Computed values

Formula  Space group  System  Functional  Remark  Result
PrAuSi  P63mc  -  DFT (PBEsol)  -  magnetic moment 0.70 μB per atom
Rh₂FeTi₃  #123  -  optB88-vdW  doubtful  DOS within ~0.2 eV of E_F 0.936 states/eV per atom
ZnBa₂F₆  #164  +0.75% uniaxial strain along [0001]  r2SCAN meta-GGA  -  total (electronic + ionic) dielectric constant 13.3
Ta₂Si  #140  -  r2SCAN meta-GGA  -  average volume per atom 16.0 Å³ per atom
In4AlN5  R3m  -  GFN1-xTB (tight binding)  -  average volume per atom 16.4 Å³ per atom
B2 CoAl  Pm-3m  +4.5% shear strain between [001] and [110]  HSE06 hybrid DFT  without LO-TO splitting  highest-frequency Γ mode without LO–TO splitting 376 1/cm
Hg₅SeTe₄  #119  -  DFT (PBEsol)  -  isotropic shear modulus μ (Hill approximation) 13.96 GPa; Hill Young's modulus E_H 37.83 GPa; c11 67.91 GPa; c12 25.69 GPa; c13 38.26 GPa; c33 52.78 GPa
CsKS2  Imm2  on the lattice of CsRbS2  M05-2X  -  theoretical electronic band gap 4.87 eV
Cs2Li4BiSb  Pmm2  -  SevenNet-0 (machine-learned potential)  -  ΔE_f -0.51 eV per atom
Y2Se3  R-3m  on the lattice of Sc2Se3  HSE06+D3  -  mean distance to the closest neighbouring atom 2.724 Å; ⟨d⟩ from the Y site to its 6 NNs 2.796 Å
Pt₂Ru₄NbTa  #139  -  optB86b-vdW  -  ΔE_f -0.42 eV per atom
Ru₃Mn₃Nb₂TaTi₃  #35  -  AM05  doubtful: it includes the strain energy of another functional's geometry  TiNbMnRu–TiTaMnRu mixing energy (P4mm endmembers as reference) 0.495 meV/atom